Crystal & Functional & Result \\
\hline
Sr0.5Ca0.5TiO3/KTaO3 on AgNbO3(001) & a dielectric-dependent hybrid + SOC & hole barrier from the first layer into the second 0.432 eV; calculated first layer's gap 3.63 eV; calculated second layer's gap 3.83 eV \\
Pnma MoO$_{3}$(100) covered by Fm-3m Li$_{2}$S(110) & r²SCAN+rVV10 & work of separation 0.511 J/m²; shortest distance across 1.95 Å; interface dipole -1.05 eV \\